DFT results

formula; symmetry; system; method; remark; result
ZrSiO4; I41/amd; Nb on Si's site; HSE06; -; "nearest-neighbour Nb–O distance, charge state +1 1.80 Å; displacement of Nb from the lattice site in charge state +1 0.00 Å; nearest-neighbour Nb–O distance, charge state 0 1.86 Å; displacement of Nb from the lattice site in charge state 0 0.00 Å; nearest-neighbour Nb–O distance, charge state -1 1.92 Å; displacement of Nb from the lattice site in charge state -1 0.00 Å"
HfO2; Pca21; Nb on Hf's site; HSE06; -; "nearest-neighbour Nb–O distance, charge state -4 2.12 Å; displacement of Nb from the lattice site in charge state -4 0.60 Å; nearest-neighbour Nb–O distance, charge state -5 2.10 Å; displacement of Nb from the lattice site in charge state -5 0.64 Å"
cubic yttrium oxide; No. 206; Nb substitutional on Y (Nb_Y), at the 8a Wyckoff position with 6 O nearest neighbours, average distance 2.28 Å; DD-RSH-CAM; this charge state isn't settled; "nearest-neighbour Nb–O distance, charge state -1 2.34 Å; displacement of Nb from the lattice site in charge state -1 0.00 Å; nearest-neighbour Nb–O distance, charge state -2 2.24 Å; displacement of Nb from the lattice site in charge state -2 0.09 Å"
tetragonal lead titanate; No. 99; Nb substitutional on Ti (Nb_Ti); DD-RSH-CAM; -; "nearest-neighbour Nb–O distance, charge state +1 1.76 Å; displacement of Nb from the lattice site in charge state +1 0.09 Å; nearest-neighbour Nb–O distance, charge state 0 1.78 Å; displacement of Nb from the lattice site in charge state 0 0.01 Å"
rutile tin dioxide; No. 136; Nb substitutional on Sn (Nb_Sn); r²SCAN; -; "nearest-neighbour Nb–O distance, charge state 0 2.03 Å; displacement of Nb from the lattice site in charge state 0 0.01 Å"
Aurivillius-phase strontium bismuth tantalate; No. 36; Nb substitutional on Bi (Nb_Bi); r²SCAN; -; "nearest-neighbour Nb–O distance, charge state +2 1.83 Å; displacement of Nb from the lattice site in charge state +2 0.38 Å; nearest-neighbour Nb–O distance, charge state +1 1.95 Å; displacement of Nb from the lattice site in charge state +1 0.31 Å"
bixbyite indium oxide; -; Nb substitutional on In (Nb_In), at the 24d position, 6 × O at ⟨d⟩ = 2.19 Å; DD-RSH-CAM; -; "nearest-neighbour Nb–O distance, charge state +2 1.93 Å; displacement of Nb from the lattice site in charge state +2 0.02 Å"
rhombohedral indium gallium zinc oxide; No. 160; Nb substitutional on Zn (Nb_Zn); r²SCAN; -; "nearest-neighbour Nb–O distance, charge state +3 1.86 Å; displacement of Nb from the lattice site in charge state +3 0.02 Å; nearest-neighbour Nb–O distance, charge state +2 1.90 Å; displacement of Nb from the lattice site in charge state +2 0.11 Å"
monoclinic zirconia; -; Nb substitutional on Zr (Nb_Zr); DD-RSH-CAM; -; "nearest-neighbour Nb–O distance, charge state +1 1.91 Å; displacement of Nb from the lattice site in charge state +1 0.04 Å; nearest-neighbour Nb–O distance, charge state 0 2.00 Å; displacement of Nb from the lattice site in charge state 0 0.03 Å; nearest-neighbour Nb–O distance, charge state -1 2.11 Å; displacement of Nb from the lattice site in charge state -1 0.05 Å"